hybrid DFT (HSE06) predicts that the Cd₄MgS₃Se₂(112̄0) surface (No. 160) (6.3 Å slab) has a calculated smallest direct gap of 2.716 eV.
HISS predicts that the lanthanum sesquisulfide(010) surface (No. 12) (18.9 Å slab) has a calculated smallest direct gap of 3.479 eV. In experiments on bulk La2S3 (γ, Th3P4-defect structure, I-43d), the optical gap is 2.8 eV.